compound & system & theory & remark & threshold defect concentration (lowering the lattice thermal conductivity at 300 K by 10%) [cm⁻³] & threshold defect concentration (lowering the lattice thermal conductivity at 300 K by 50%) [cm⁻³] \\
\hline
4H-SiC & interstitial phosphorus (P$_{i}$), 4H, q = +3, without phonon-carrier scattering, isotropic average & HSE06 (partly with r²SCAN force constants) + T-matrix and Boltzmann transport & the same calculation in r2SCAN missed its lab check on dopants that give free carriers; the defect's scattering is probably a little low; from a small supercell, whose images affect the defect strongly & 7.5e+18 & 1.5e+20 \\